Computed values

At the MVS level, an ultrathin sheet of AsNi2Se2 (180°-twisted bilayer, Se-on-As stacking) shows an electronic density of states near the Fermi level (within about 0.2 eV) of 0.469 states/eV per atom.

According to r2SCAN, a sheet of TaS2 (two layers, turned 180°, S over S) has an electronic density of states near the Fermi level (within about 0.2 eV) of 0.767 states/eV per atom.